compound & symmetry & theory & result \\
\hline
CaAl2Si2O8 & P-1 & DFT-r2SCAN & electron effective mass m_e* at 14° to [10−1] 0.47 m_0; electron effective mass m_e* (14° off the b-axis) 0.49 m_0; electron effective mass m_e* at 17° to [101] 0.51 m_0 \\
orthorhombic KGaF4 (potassium gallium fluoride) & Cmcm, No. 63 & DFT-r2SCAN & electron effective mass m_e* along the a direction 0.53 m_0; electron effective mass along [001] 0.56 m_0; effective electron mass in the b direction 0.72 m_0 \\
orthorhombic K2CuBr2Cl2 & Fmmm, No. 69 & r2SCAN+rVV10 & effective electron mass in the b direction 1.5 m_0; electron effective mass along [001] 5.5 m_0 \\
monoclinic CsFeP2S7 & C2, No. 5 & r2SCAN+rVV10 & electron effective mass m_e* along the a direction 2.3 m_0; effective electron mass in the b direction 17 m_0 \\
rhombohedral CdSO3 & R-3, No. 148 & DFT-r2SCAN & effective mass of electrons in the (001) plane 0.71 m_0; electron effective mass along [001] 0.65 m_0 \\
orthorhombic Lu3TaO7 (lutetium tantalum oxide) & Cmcm, No. 63 & DFT-r2SCAN & electron effective mass along [001] 0.94 m_0; electron effective mass m_e* along the a direction 32 m_0 \\
Na4ErY3Se8 & R-3m & r2SCAN+rVV10 & effective mass of electrons in the (001) plane 0.50 m_0; electron effective mass along [001] 0.73 m_0 \\
KTlReCl6 & P-31c & r2SCAN+rVV10 & effective mass of electrons in the (001) plane 8.6 m_0; electron effective mass along [001] 33 m_0 \\
Ag2Nb4O11 & R3c & DFT-r2SCAN & effective mass of electrons in the (001) plane 2.8 m_0; electron effective mass along [001] 1.2 m_0 \\
monoclinic La4AsN2Te2 & C2/m, No. 12 & r2SCAN+rVV10 & electron effective mass in a direction tilted 6 degrees from the c axis 2.2 m_0; effective electron mass in the b direction 7.8 m_0; m_e* (6° from a*) 11 m_0 \\
Na2FeCl2F4 & C2/m & r2SCAN+U & electron effective mass m_e* at 2° from a 9.7 m_0 \\
LaFe2Br8 & Cm & r2SCAN+U+rVV10 & electron effective mass along [001] 11 m_0; effective electron mass in the b direction 14 m_0 \\
trigonal NaCaBiCl6 (sodium calcium bismuth chloride) & P-31c, No. 163 & r2SCAN+rVV10 & effective mass of electrons in the (001) plane 1.9 m_0; electron effective mass along [001] 8.4 m_0 \\
tetragonal KSmSe4 (potassium samarium selenide) & P4/nbm, No. 125 & r2SCAN+rVV10 & effective mass of electrons in the (001) plane 0.35 m_0; electron effective mass along [001] 4.3 m_0 \\
Lu2PoO2 & I4/mmm & DFT-r2SCAN & effective mass of electrons in the (001) plane 0.68 m_0 \\
tetragonal Pb12Ta9O20F29 & I4/m, No. 87 & DFT-r2SCAN & electron effective mass along [001] 0.87 m_0 \\